Calculated properties

* Ag₇RhF₁₂ (space group R-3, No. 148): r²SCAN nearest-neighbour Rh–F distance 1.96 angstrom, nearest-neighbour Ag–F distance 2.15 angstrom
* Cu5Sn2S7 (space group Cc): r²SCAN ρλ product along the least favorable axis 54.4 ×10⁻¹⁶ Ω m²
* B27 HfB: r²SCAN formation energy from the elements -0.79 eV atom⁻¹ [experiment: HfB (phase not stated): formation enthalpy = -47 kcal/mol (298 K)]
* Ti₂CrAu (space group P4/mmm, No. 123): r²SCAN average QTAIM charge of Ti 1.14 e, average QTAIM charge of Cr -0.85 e, average QTAIM charge of Au -1.44 e